Within r2SCAN, PbFCl-type OSZr is found to have a magnetic moment of 0.00 Bohr magnetons per atom.

Al2Mg2Sr (I4/mmm, No. 139) was studied in r2SCAN, where its magnetic moment equals 0.00 Bohr magnetons per atom.

Within r2SCAN, CdO6SrTe2 (P1, No. 1) is found to have a magnetic moment of 0.00 Bohr magnetons per atom.

monoclinic MgO4W was studied in r²SCAN+U, where its magnetic moment equals 0.00 Bohr magnetons per atom.

Within r²SCAN+rVV10, Se4SnSr2 (Ama2, No. 40) is found to have a magnetic moment of 0.00 Bohr magnetons per atom.

Within r2SCAN, AsCaPZn2 (P21/m, No. 11) is found to have a magnetic moment of 0.00 Bohr magnetons per atom.

Within r²SCAN+rVV10, ZnC2PH6F (P21/c) is found to have a magnetic moment of 0.00 Bohr magnetons per atom.

Within rev-vdW-DF2, Bi2ISbTe (R3m, No. 160) is found to have a magnetic moment of 0.00 Bohr magnetons per atom.

HgNb4 (I4/mmm, No. 139) was studied in optB86b-vdW, where its magnetic moment equals 0.00 Bohr magnetons per atom.

Ag3F12Sc (R-3, No. 148) was studied in r²SCAN+rVV10, where its magnetic moment equals 0.00 Bohr magnetons per atom.

BaThAu2Sb2 (P-6m2) was studied in PBEsol, where its magnetic moment equals 0.00 Bohr magnetons per atom.

Within r²SCAN+rVV10, Cl4I3O4Tb5 (P3, No. 143) (remark: 4f moments left out) is found to have a magnetic moment of 0.00 Bohr magnetons per atom.

Within r2SCAN, CsRbS (F-43m, No. 216) is found to have a magnetic moment of 0.00 Bohr magnetons per atom.

Hf2Si (I4/mcm, No. 140) was studied in r2SCAN, where its magnetic moment equals 0.00 Bohr magnetons per atom.

Within r2SCAN, H2Pd3 (P-3m1, No. 164) is found to have a magnetic moment of 0.00 Bohr magnetons per atom.

O6PbSiTe (P312, No. 149) was studied in HSE06, where its magnetic moment equals 0.00 Bohr magnetons per atom.

Within r2SCAN, CuBeP (P4/nmm) is found to have a magnetic moment of 0.00 Bohr magnetons per atom.

Within PBE, LiCoTe2 (P-3m1) is found to have a magnetic moment of 0.00 Bohr magnetons per atom.

CSb2Ti2 (P-3m1, No. 164) was studied in r²SCAN+rVV10, where its magnetic moment equals 0.00 Bohr magnetons per atom.

B2CdO6Zr (R32, No. 155) was studied in r²SCAN+rVV10, where its magnetic moment equals 0.00 Bohr magnetons per atom.

HfTiSi2 (Amm2) was studied in LDA, where its magnetic moment equals 0.00 Bohr magnetons per atom.

ordered Na0.5Li1.5Hg (P6/mmm, No. 191) was studied in r2SCAN, where its magnetic moment equals 0.00 Bohr magnetons per atom.

Within r2SCAN, YbAl3 (Pm-3m) is found to have a magnetic moment of 0.00 Bohr magnetons per atom.

cristobalite-type GeO2 (P41212, No. 92) was studied in r2SCAN, where its magnetic moment equals 0.00 Bohr magnetons per atom.

Within r²SCAN+rVV10, Br6CrCs2Sn (P4/mmm, No. 123) (remark: the magnetic order is undecided) is found to have a magnetic moment of 0.40 Bohr magnetons per atom.

Within PBEsol, BaLaO9RbTi3 (Cm, No. 8) is found to have a magnetic moment of 0.00 Bohr magnetons per atom.

ullmannite-type IrSbSe (P213, No. 198) was studied in r2SCAN, where its magnetic moment equals 0.00 Bohr magnetons per atom.

CuSe2Y (P3m1, No. 156) was studied in r2SCAN, where its magnetic moment equals 0.00 Bohr magnetons per atom.

AcAsBiMg (I4/mmm, No. 139) was studied in r²SCAN+rVV10 (remark: the magnetic order is undecided), where its magnetic moment equals 0.14 Bohr magnetons per atom.

Within r2SCAN, Hg3Pb3Y2 (Pmmm, No. 47) is found to have a magnetic moment of 0.00 Bohr magnetons per atom.

BaLaN4Os2 (P4/mmm, No. 123) was studied in PBEsol, where its magnetic moment equals 0.00 Bohr magnetons per atom.

Ge2Se4Si (Pc, No. 7) was studied in r2SCAN, where its magnetic moment equals 0.00 Bohr magnetons per atom.